Computed values

We ran DFT-r2SCAN on monoclinic LaCa2SbO6 in Pc, #7 and found that its hole mass (along b) is 3.6 m_e, its hole mass (at 14° from [10−1]) is 3.8 m_e and its hole mass (at 22° from [101]) is 9.1 m_e.
When triclinic C12H10ClN3O4 in P-1, #2 is calculated with r2SCAN+rVV10, the hole mass (along a) is 2.1 m_e and the hole mass (at 14° from [01−1]) is 25 m_e.
We ran r2SCAN+U+rVV10 on triclinic Co5NiMgO12 in P1, #1 and found that its hole mass (at 7° from b) is 3.5 m_e and its hole mass (at 12° from the normal to the bc plane) is 5.5 m_e.
We ran r2SCAN+U+rVV10 on hexagonal MnO2 in P63mc, #186 and found that its hole mass (in the ab plane) is 3.4 m_e and its hole mass (along c) is 18 m_e.
When monoclinic C2H8AuBrN4S2 in C2/c, #15 is calculated with r2SCAN+rVV10, the hole mass (along c) is 0.28 m_e, the hole mass (along b) is 14 m_e and the hole mass (normal to the bc plane) is 48 m_e.
We ran r2SCAN+rVV10 on MnBr2F8 in P-1 and found that its hole mass (at 22° from [111]) is 3.7 m_e, its hole mass (at 9° from c) is 14 m_e and its hole mass (at 14° from [1−10]) is 34 m_e.
When monoclinic OsCa2IO6 in C2/m, #12 is calculated with DFT-r2SCAN, the hole mass (at 4° from a) is 0.89 m_e, the hole mass (at 4° from the normal to the ab plane) is 6.9 m_e and the hole mass (along b) is 14 m_e.
We ran r2SCAN+rVV10 on monoclinic Nb2TlPS10 in Pc, #7 and found that its hole mass (at 7° from a) is 1.3 m_e, its hole mass (at 7° from the normal to the ab plane) is 2.1 m_e and its hole mass (along b) is 42 m_e.
We ran r2SCAN+rVV10 on C18H22CuN4O8 in P-1 and found that its hole mass (at 4° from [1−10]) is 4.0 m_e.
When hexagonal AlCdLa3S7 in P63, #173 is calculated with DFT-r2SCAN, the hole mass (in the ab plane) is 2.8 m_e and the hole mass (along c) is 1.8 m_e.
When Nd2Mo4O15 in P-1 is calculated with DFT-r2SCAN, the hole mass (at 3° from [1−10]) is 5.4 m_e and the hole mass (at 5° from [110]) is 22 m_e.
We ran DFT-r2SCAN on orthorhombic HfAgYS4 in Imma, #74 and found that its hole mass (along a) is 0.27 m_e, its hole mass (along c) is 0.79 m_e and its hole mass (along b) is 2.4 m_e.
We ran DFT-r2SCAN on orthorhombic SiO2 in C222, #21 and found that its hole mass (along c) is 39 m_e.
When triclinic Ca2FeB2O6 in P-1, #2 is calculated with r2SCAN+U, the hole mass (at 14° from c) is 7.5 m_e and the hole mass (at 17° from a) is 46 m_e.
When orthorhombic Fe2YCaO6 in Pmn21, #31 is calculated with r2SCAN+U, the hole mass (along b) is 0.79 m_e, the hole mass (along c) is 0.95 m_e and the hole mass (along a) is 21 m_e.
When monoclinic RuAgO4F in C2/m, #12 is calculated with DFT-r2SCAN, the hole mass (at 2° from [101]) is 0.51 m_e and the hole mass (at 7° from [10−1]) is 32 m_e.
We ran r2SCAN+rVV10 on triclinic SbN9 in P-1, #2 and found that its hole mass (at 13° from the normal to the ab plane) is 1.0 m_e, its hole mass (at 11° from a) is 1.4 m_e and its hole mass (at 15° from b) is 2.6 m_e.
When Ag3MnSc3S8 in R-3m is calculated with DFT-r2SCAN, the hole mass (in the ab plane) is 0.58 m_e and the hole mass (along c) is 0.80 m_e.
We ran DFT-r2SCAN on rhombohedral Sc2LiSbO6 in R3, #146 and found that its hole mass (in the ab plane) is 10 m_e and its hole mass (along c) is 7.9 m_e.
When Ba2CdF6 in Immm is calculated with DFT-r2SCAN, the hole mass (along c) is 6.8 m_e, the hole mass (along a) is 9.6 m_e and the hole mass (along b) is 9.7 m_e.
When Cs2HfCl4F2 in C2/m is calculated with r2SCAN+rVV10, the hole mass (along b) is 1.2 m_e, the hole mass (at 4° from [10−1]) is 8.3 m_e and the hole mass (at 28° from the normal to the ab plane) is 30 m_e.
We ran DFT-r2SCAN on triclinic Bi2Li4O5 in P-1, #2 and found that its hole mass (at 19° from [111]) is 1.6 m_e, its hole mass (at 24° from [1−1−1]) is 2.5 m_e and its hole mass (at 16° from [01−1]) is 3.0 m_e.
We ran r2SCAN+rVV10 on monoclinic InYI6 in C2, #5 and found that its hole mass (at 4° from [101]) is 0.69 m_e, its hole mass (at 4° from [10−1]) is 2.6 m_e and its hole mass (along b) is 3.5 m_e.
We ran DFT-r2SCAN on orthorhombic RbSbB2O6 in Pmn21, #31 and found that its hole mass (along b) is 3.0 m_e, its hole mass (along c) is 5.2 m_e and its hole mass (along a) is 13 m_e.